Within r²SCAN, Mg2CdZnO4 (P3m1) is found to have a volume per atom of 13 Å^3/atom.